First-principles data

Task: estimate the r²SCAN+U result for CaCrF6 in R-3.
Answer: occupation n_3d per Cr atom 3.6, occupied Cr 3d band center relative to the valence band maximum -3.29 eV, occupation n_2p per F atom 5.6 and occupied F 2p band center relative to the valence band maximum -2.93 eV

Task: estimate the HSE06 result for CsInHfF6 in P312.
Answer: calculated band gap 4.87 eV

Q: What does r2SCAN give for Y2Sc2C in P-3m1?
A: The average Bader charge of Sc is 1.47 e and the average Bader charge of C is -2.37 e.

Task: estimate the r2SCAN result for Mg5CuIn4 in P4/mmm.
Answer: bare Drude plasma energy 8.35 eV, smallest principal Drude plasma energy ħω_p 7.40 eV, energy of the lowest-lying plasmon 11.67 eV, plasmonic figure of merit −ε′/ε″ at 633 nm 1.8, fraction of incident sunlight absorbed by an opaque specimen 15 % and fraction of daylight transmitted by a 10-nm-thick film 20 %

Task: estimate the r2SCAN result for Sc2Pd3Au2 in C2/m.
Answer: E_f -0.85 eV per atom

Q: What does r2SCAN give for Ba3Cu11 in Immm?
A: The density of states at the Fermi energy is 0.40 per eV per atom.

Task: estimate the r²SCAN+U+rVV10 result for C4H6K2MoO11 in P21.
Answer: energy above the convex hull 340 meV per atom and density ρ 2.42 g/cm^3

Q: What does r2SCAN give for Ca5Ga6 in Cmmm?
A: The second-order elastic constant C44 is 27.5 GPa, the second-order elastic constant C55 is 35.6 GPa and the second-order elastic constant C66 is 34.9 GPa.

Task: estimate the r²SCAN+rVV10 result for SrPtSb in I41md.
Answer: zz component of the Sr electric-field-gradient tensor in its principal axis system -0.70 ×10²¹ V/m², asymmetry parameter of the electric field gradient at Sr 0.99, absolute value of eQV_zz/h at the strontium nucleus 5.17 MHz, maximum strontium nuclear quadrupole resonance (NQR) frequency 0.789 MHz, zz component of the Sb electric-field-gradient tensor in its principal axis system -3.77 ×10²¹ V/m² and asymmetry parameter of the electric field gradient at Sb 0.55

Q: What does r2SCAN give for CeCr4S8 in R-3m?
A: The mean atomic volume is 20.2 Å³ per atom.

Q: What does r²SCAN+rVV10 shifted to the HSE06 gap give for Sr2CaSnS4 in P2/m?
A: The calculated optical absorption onset relative to Eg is 0.31 eV, the direct optical absorption onset E_onset at 10 μm⁻¹ is 3.37 eV, the optical absorption coefficient for vertical transitions at a wavelength of 589 nm is 0.00 per μm and the η_max of an ideal 0.5 μm thick solar cell (direct transitions only) is 6.9 %.

Q: What does r²SCAN+U+rVV10 give for NaBiMn2Cl8 in P2/m?
A: The b-axis hole mass mh,b is 2.2 m_e, the valence-band hole effective mass at an angle of 13° to the reciprocal axis a* is 6.1 m_e and the hole effective mass mh* at 13° from [001] is 7.3 m_e.